compound; case; functional; remark; thermochemical threshold energy at 0 K [eV]
gas-phase dissociative attachment (e + Mn(NH2)(CO)3 → NH2⁻ + Mn(CO)3); -; ωB97M-V//ωB97X-D3(BJ); "not checked against measurements; unsure, as CCSD(T) disagrees; the double hybrid and the other functionals disagree"; 2.62
gas-phase ion-pair formation e⁻ + VCpF → VCp⁺ + F⁻ + e⁻; -; ωB97M-V//ωB97X-D3(BJ); not checked against measurements; 8.90
the gas-phase dissociative ionization e⁻ + NbF4(OtBu) → NbF3(OtBu)⁺ + F + 2 e⁻; -; B2GP-PLYP-D3(BJ)//ωB97X-D3(BJ); not checked against measurements; 12.06
the gas-phase ion-pair formation e⁻ + Zr(NMe2)(OH)3 → Zr(OH)3⁻ + NMe2⁺ (rearranged) + e⁻; -; B2GP-PLYP-D3(BJ)//ωB97X-D3(BJ); not checked against measurements; 9.20
gas-phase dissociative electron attachment e⁻ + NbF5(PMe3) → NbF4(PMe3)⁻ + F; -; r2SCAN-D4//ωB97X-D3(BJ); not checked against measurements; 4.67
the gas-phase dissociative ionization e⁻ + NiH(iPr-amd) → NiH + iPr-amd⁺ (rearranged) + 2 e⁻; iPr-amd: N,N'-diisopropylacetamidinato; r2SCAN-D4//ωB97X-D3(BJ); not checked against measurements; 8.91
gas-phase ion-pair formation e⁻ + MoO(NMe2) → MoO⁻ + NMe2⁺ (rearranged) + e⁻; -; B2GP-PLYP-D3(BJ)//ωB97X-D3(BJ); "not checked against measurements; a ground state's spin is unsure"; 8.45
gas-phase ion-pair formation e⁻ + Mo(CO)5(NMe3) → Mo(CO)4(NMe3)⁻ + CO⁺ + e⁻; -; B2GP-PLYP-D3(BJ)//ωB97X-D3(BJ); not checked against measurements; 14.50
gas-phase dissociative ionization BCl2(hfac) + e⁻ → BCl2 + hfac⁺ (rearranged) + 2 e⁻; hfac: hexafluoroacetylacetonato; ωB97M-V//ωB97X-D3(BJ); not checked against measurements; 15.55
gas-phase dissociative ionization e⁻ + SeMe(NEt2) → SeMe + NEt2⁺ (rearranged) + 2 e⁻; -; B2GP-PLYP-D3(BJ)//ωB97X-D3(BJ); not checked against measurements; 7.06
gas-phase dissociative electron attachment e⁻ + S(OEt)2 → S(OEt)⁻ + OEt; -; r2SCAN-D4//ωB97X-D3(BJ); "not checked against measurements; a structure keeps a stray imaginary mode"; 0.92
the gas-phase dissociative electron attachment e⁻ + SbCl2(OiPr) → SbCl2⁻ + OiPr; -; ωB97M-V//ωB97X-D3(BJ); "not checked against measurements; a ground state's spin is unsure"; 1.28
gas-phase ion-pair formation e⁻ + NbF4(NEtMe) → NbF4⁻ + NEtMe⁺ (rearranged) + e⁻; -; ωB97M-V//ωB97X-D3(BJ); "not checked against measurements; far from the other functionals"; 6.51
gas-phase ion-pair formation e⁻ + SeCl(NHtBu) → SeCl⁻ + NHtBu⁺ (rearranged) + e⁻; -; r2SCAN-D4//ωB97X-D3(BJ); not checked against measurements; 5.13
gas-phase ion-pair formation e⁻ + SbCl2(SMe) → SbCl2⁻ + SMe⁺ (rearranged) + e⁻; -; r2SCAN-D4//ωB97X-D3(BJ); "not checked against measurements; a ground state's spin is unsure"; 8.71
gas-phase dissociative ionization e⁻ + ZrH(iPr)3 → ZrH(iPr)2⁺ (rearranged) + iPr + 2 e⁻; -; r2SCAN-D4//ωB97X-D3(BJ); not checked against measurements; 7.70
gas-phase dissociative ionization e⁻ + P(NH2)(OtBu)2 → P(OtBu)2⁺ + NH2 + 2 e⁻; -; ωB97M-V//ωB97X-D3(BJ); not checked against measurements; 9.36
gas-phase dissociative electron attachment e⁻ + NiCl2(NCMe) → NiCl(NCMe)⁻ (rearranged) + Cl; NCMe: acetonitrile; ωB97M-V//ωB97X-D3(BJ); "not checked against measurements; unsure, as CCSD(T) disagrees; the double hybrid and the other functionals disagree"; 1.90
gas-phase dissociative electron attachment e⁻ + RhCp(CO)(thf) → Rh(CO)(thf)⁻ + Cp; thf: tetrahydrofuran; B2GP-PLYP-D3(BJ)//ωB97X-D3(BJ); not checked against measurements; 1.80
MoO2Cl(thf)⁺ + Cl⁻ ion-pair channel in electron collisions with gas-phase MoO2Cl2(thf); thf: tetrahydrofuran; B2GP-PLYP-D3(BJ)//ωB97X-D3(BJ); not checked against measurements; 6.78
gas-phase ion-pair formation e⁻ + YCl3(NHMe2) → YCl3⁻ + HNMe2⁺ + e⁻; -; CCSD(T)//ωB97X-D3(BJ); not checked against measurements; 8.50
the gas-phase dissociative electron attachment e⁻ + TeCl(NEt2) → TeCl⁻ + NEt2; -; CCSD(T)//ωB97X-D3(BJ); not checked against measurements; -0.30
gas-phase dipolar dissociation e⁻ + Sc(iPr)Cl2 → ScCl2⁻ + iPr⁺ + e⁻; -; r2SCAN-D4//ωB97X-D3(BJ); not checked against measurements; 8.61
gas-phase dissociative ionization e⁻ + WO2(NEt2)2 → WO2(NEt2) + NEt2⁺ (rearranged) + 2 e⁻; -; r2SCAN-D4//ωB97X-D3(BJ); not checked against measurements; 8.98